First-principles data

| Formula | Symmetry | System | Method | Remark | Result |
|---|---|---|---|---|---|
| Ti3Te4 | C2/m | - | r²SCAN | - | atomic volume 25.5 Å³ per atom |
| Cu16Mg8Sn7MoTe32 | I-42m | - | r2SCAN+rVV10 | the magnetic order is undecided | max. atomic moment 1.54 μB; saturation magnetization 0.01 T; min(E_non-FM) − E_FM 0.0 meV per magnetic atom |
| YFe10Si2 | Immm | - | r²SCAN | - | theoretical density 6.94 g cm⁻³; decomposition energy (negative if stable) 38 meV atom⁻¹; crystal binding energy relative to isolated atoms 4.81 eV atom⁻¹; density of states at the Fermi level 0.59 per eV per atom |
| Ag2SiP2 | I-42d | - | a fit to the RPA's screening (on r2SCAN's bands) | - | range-separation parameter 1.30 Å⁻¹ |
| Zn16GeSi7O32 | Cm | - | r2SCANh | - | magnetic moment 0.00 Bohr magnetons per atom |
| HgCd3O4 | Pmn2_1 | neutral O vacancy (V_O) | r²SCAN | - | vacancy-induced change in total magnetic moment 0.00 μB |
| CdSb2S4 | C2/m | - | HSE06 | - | theoretical band-gap energy 1.90 eV |
| perovskite YGaO3 | - | (001) surface plane | r²SCAN | - | γ_surf 1.53 J m⁻² |
| MgSn3Br8 | R-3m | - | r2SCAN+rVV10 | - | shear modulus 8 GPa; Young's modulus 20 GPa |
| Ga2Si2O7 | C2/c | - | G0W0@r2SCAN (with r2SCAN's spin-orbit coupling added) | - | minimum vertical band gap from one-shot GW with spin-orbit coupling 7.30 eV; smallest vertical gap minus band gap by single-shot GW including spin-orbit effects 0.00 eV |
| cubic CsSnBr3 | Pm-3m | - | r2SCAN+rVV10 | - | bulk elastic modulus 24 GPa |
| HoTeI | Pmmn | - | HSE06 | 4f levels left out | theoretical min. direct gap 2.03 eV; theoretical band gap including spin-orbit coupling 1.76 eV |